Simulation summary

clean (-111)-oriented slab of monoclinic ZrO2, etch step *ZrCl + *O + HCl(g) → *ZrCl-Cl + *O-H, where Cl is shared with Zr (HCl splitting its H-Cl bond; once the site has reacted with 1 HCl), surface area of 1.33 nm² per cell by ωB97M-V//r²SCAN+rVV10 (remark: not checked against measurements; a barrierless path may exist; a higher saddle may lie on the way; no saddle was found) => Ea from the initial state of the path 0.25 eV
fluorine incorporated in place of oxygen in an amorphous oxide of In, Ga and Zn in the atomic ratio 4:1:1, site: O, original coordination: 4 In (2.12, 2.15, 2.17, 2.20 Å) by HISS (remark: a learned potential made the glass; not checked against measurements; one site in one model) => Fermi level, counted upwards from the conduction band minimum, at which the ion takes two electrons and parts into a neutral O vacancy and a distant ion (charge +1) 0.74 eV
diamond cubic Si (Fd-3m), Te on Si's site next to a vacancy of Si, charge 0, spin 1, about C3v symmetry, nucleus: Si with 3 Si at 2.35 to 2.37 Å, with the most spin, mean of 3 alike by HSE06 hybrid DFT (remark: the ground state is unsure) => atomic spin population (Voronoi partitioning) 0.371 electrons, s contribution to the site's PAW-sphere spin magnetisation 0.046 electrons, net p-electron spin within the atom's projector augmented-wave sphere 0.116 electrons, d-projected spin magnetization within the atom's PAW sphere 0.001 electrons
Ru(0001), with a full layer of H in fcc hollows, C atom (in a molecule with no bond to the surface; bonded to 2 H, N and C; one of 2 alike) of intact adsorbed trimethyl(pyrrolidino)silane, coverage 0.99 per nm² by r²SCAN ΔSCF on r²SCAN+rVV10 geometries (remark: its lab check passed, but had no case like this; the hole is probably overscreened in this small cell) => C 1s core-level binding energy (CLBE, Fermi-level reference, aligned to one measured peak) 284.98 eV
bare β-Si3N4(0001), B atom (in BF2; bonded to 2 F, and to N of the surface) of reacted BF3 (split into BF2 (on N and Si) and F (on Si)), coverage 0.67 per nm² by r²SCAN+rVV10 (remark: the surface is metastable, as it has a lower form; other products may be lower) => distance from B to its nearest bonded F neighbour 1.30 Å, length of the longest boron–fluorine bond 1.44 Å, d(B–N_surf) 1.39 Å, vertical offset Δz from the highest non-H atom of the pre-adsorption surface 1.0 Å
Mn_Co at the Si-terminated CoSi2(111)/N-terminated WC-type TaN(0001) coincidence interface, solute coverage 1 atom per 0.86 nm², 7:12 coincidence cell, 10.9° rotation, TaN strained -2.2% and -2.2% by RPBE (remark: not checked against measurements; an idealized interface, with no sites tried inside the TaN; a lower structure may exist; the clean interface may be only metastable; the solute relaxes over 1 Å off that site) => segregation energy at the most stable site, relative to a substitutional site in bulk CoSi2 (negative = favorable segregation) -1.18 eV
(2×1)-reconstructed Si0.5Ge0.5(100) with each dimer atom capped by a single Cl, C atom (in C2H6Ga; bonded to 3 H and Ga; one of 2 alike) of reacted GaMe3 (split into C2H6ClGa (with Cl from the slab, on Cl) and CH3 (on Ge)), adsorbed at a surface density of 0.82 × 10¹⁴ per cm² by r²SCAN ΔSCF on r²SCAN+rVV10 geometries (remark: not checked against measurements; one random arrangement of the alloy; other products may be lower) => C 1s core-level shift relative to C bonded to 3 H and Ga in gas-phase GaMe3 -0.48 eV, ground-state (initial-state) contribution to the C 1s CLS relative to C bonded to 3 H and Ga in gas-phase GaMe3 1.04 eV, screening (final-state) component of the C 1s XPS shift relative to C bonded to 3 H and Ga in free Ga(CH3)3 molecules -1.52 eV
reaction ZrCp2Cl2* + Al(C2H5)2* → ZrCp2Cl* + Al(C2H5)2Cl* on Al-terminated D023-ZrAl3(110) by harmonic transition-state theory on optB88-vdW//rev-vdW-DF2 (remark: the same calculation in rev-vdW-DF2 missed its lab check on barriers; only an estimate, as no saddle converged; a reactant or product has no intact minimum) => log10(k_rev/s⁻¹) at 300 °C, per site at unit coverages 3.1
4H-SiC (P63mc, No. 186), Ga–B complex (Ga_Si–B_Si), lowest-energy configuration for each charge state by HSE06 hybrid DFT (remark: not checked against measurements) => lowest principal value of the force dipole tensor at defect charge q = 0 (positive when it dilates the crystal) -8.6 eV, median of the three elastic dipole tensor eigenvalues for the defect with charge 0 (positive when the crystal tends to expand) 1.0 eV, largest principal value of the elastic dipole tensor in charge state 0 (positive for lattice expansion) 2.2 eV
CdTe (F-43m, No. 216), under [210] uniaxial tensile stress by HSE06 on r²SCAN geometries (remark: the same calculation in r2SCAN missed its lab check; a rough estimate, from a coarse k-mesh) => ideal tensile strength estimated at the r2SCAN peak strain 6.41 GPa
first intermediate in the aqueous cleavage of the Si-O bond of Si(OSiH3)F2-OSiH3 (a cluster model of SiO2) by F⁻, 6 further explicit waters, etchant at 1 mol/L, associative path; at this point: adduct by B3LYP-D4/C-PCM => length of the Si–O bond to the leaving group 1.665 Å
amorphous SiO2 with 4.1 OH/nm², band of the symmetric Si-Cl stretch of Cl bonded to Si (the higher in wavenumber of 2 such; one mode per cell) at the reacting site after the step O-H* + Si2Cl6 → O-Si(SiCl3)Cl2* + HCl (SiCl3 = trichlorosilyl), in-plane cell area of 1.5 nm² by r²SCAN+rVV10 (remark: not checked against measurements; one small patch, and a learned potential made the glass; the product may have lower forms; less sure, as it couples to atoms that were held) => IIR per cell (E ⊥ surface) 25 km/mol
InP (F-43m, No. 216), ordered Te-for-P substitution (1 per 8 P sites), cell formula In8P7Te, SG F-43m, charge 0, tensile axis [111], other σij = 0 by r2SCAN meta-GGA => deformation energy ΔE at 15% strain in tension 126.4 meV atom⁻¹, deformation energy ΔE at 16.7% strain in tension 153.3 meV atom⁻¹, deformation energy ΔE at 17.5% strain in tension 165.4 meV atom⁻¹, deformation energy ΔE at 18.8% strain in tension 184.7 meV atom⁻¹, deformation energy ΔE at 20% strain in tension 202.7 meV atom⁻¹
RhAl (Pm-3m), In migration by the vacancy mechanism, on Rh's site, paired with a vacancy of Rh, rich limits set by the pure elements or spontaneous vacancies, ignoring other compounds by PBEsol on r²SCAN geometries (remark: the same calculation in r2SCAN missed its lab check; may not be converged with the cell's size; an upper bound; diffusion in real samples may be far faster) => diffusion activation energy at the equilibrium vacancy concentration under Rh-rich conditions 5.08 eV, diffusion activation energy at the equilibrium vacancy concentration under Al-rich conditions 3.15 eV
zircon-type HfSiO4, vacancy–Ti complex (Vac_O–Ti_Hf), charge 0, atom: Ti with 7 O at 2.02 to 2.24 Å, part of the defect by r2SCAN meta-GGA (remark: the vacancy's electrons may be shared out unevenly) => QTAIM atomic charge of Ti in the ground state 2.29 e
amorphous In-Ga-Zn-O (In:Ga:Zn = 2:1:3), O atom (neighbours Zn at 1.92 Å (which has 4 O), Zn at 1.93 Å (4 O), In at 2.08 Å (5 O); 2.77 Å from the defect) at an O vacancy holding one H (charge -1; as H on metal; the missing O was bonded to 3 In and 1 Zn; nearest metals In at 2.0 Å, In at 2.1 Å, Zn at 2.4 Å, Zn at 3.2 Å and Zn at 3.2 Å) by LAK on r²SCAN geometries (remark: such values missed their lab check; a learned potential made the glass; it may ionize in a larger cell; metals trap two of the electrons, and in HSE06 such forms are almost never as stable as charge +1; includes a lasting rearrangement of the glass) => ¹⁷O quadrupolar coupling constant C_Q 3.58 MHz, ηQ 0.79
Cu (Fm-3m), cleavage through a sheet of Li on Cu sites in the (100) plane, 3.92 Li per nm² or 1 per 4 primitive cells of the plane, neutral cell, cut between atomic planes 1.79 Å apart by r²SCAN+rVV10 on r²SCAN geometries (remark: the same calculation in r2SCAN missed its lab check) => relaxed ΔW_sep per Li atom (bulk-to-surface E_seg, negative if embrittling) -0.74 eV, relative change in relaxed work of separation with respect to the pure crystal -11.5 %
reaction Rh(Me-amd)(CO)2* + O* → Rh(CH3NC(CH3)NCH2)(CO)2* + OH* on Rh(111) precovered with 10.2 O per nm², 1.57 nm² cell, Me-amd: N,N'-dimethylacetamidinate by r²SCAN+rVV10//rev-vdW-DF2 (remark: the same calculation in rev-vdW-DF2 missed its lab check on clean surfaces' barriers; the barrier may be too high, as the path starts above the reactants' lowest state; the slab's lower magnetic state isn't used; the clean surface's cell may differ in width; it binds differently on the clean surface) => ΔEa,app (covered − clean), with gas-phase reference states 2.96 eV
gaseous Ta(CH2SiMe3)Cl4, name: tetrachloro(trimethylsilylmethyl)tantalum by binary-encounter-Bethe (BEB) theory on G0W0 levels//ωB97X-D3(BJ) (remark: not checked against measurements) => maximum total electron-impact ionization cross section 34.2 Å², peak position of the electron-impact ionization cross section 68 eV
initially bare Mo(110), then modified (added N: 1.2 per nm²), recoil ejection of MoN from the surface, kick along the outward normal to the group MoN as a whole with ligands that it shared with its neighbours, which has 10 Mo-Mo and 3 N-Mo bonds to the surface and whose Mo lies 1.10 Å below the highest atom, 0.84 nm² cell at 0 K by PBEsol on r²SCAN geometries (remark: the same calculation in r2SCAN missed its lab check on differences between elements' cohesive energies) => energy to remove a neutral MoN fragment to infinity without any relaxation 14.29 eV
bond scission of adsorbed CH2CHCH that gives CH2CHC* and H* on platinum (111) by RPBE//rev-vdW-DF2 (remark: not checked against measurements) => ΔE of reaction with adsorbates at infinite separation -0.03 eV
HfO2:(Si,Ti) in the polar Pca2₁ phase, on 6.25% and 6.25% of cation sites respectively, fully relaxed, single Hf28Si2Ti2O64 SQS by r²SCAN+rVV10 (remark: the polar phase is strongly distorted) => ρ 9.693 g/cm^3, effective polar phonon wavenumber 280 cm^-1
C vacancy near the interface of a SiO2 layer on 4H-SiC(1-100), 4H-SiC region, 2.0 Å from interface no. 1, 4 Si in the site's first coordination shell by HSE06 hybrid DFT (remark: one site in one model) => net spin magnetic moment in charge state -2 0.00 μ_B, closest Si–Si distance across the vacancy at charge -2 2.40 Å
initially bare α-Al2O3(0001), after replacing 10.2 O per nm² by S, reaction O(surface) + H2S(g) → S(surface) + H2O(g), surface area of 1.37 nm² per cell by rev-vdW-DF2//r²SCAN+rVV10 (remark: not checked against measurements; a rebuilt layer, which a real surface needn't reach) => average ΔE of reaction over the coverage range from zero to the present coverage 0.72 eV, mean energy change of the reaction on going from 7.3 nm⁻² to this coverage 1.09 eV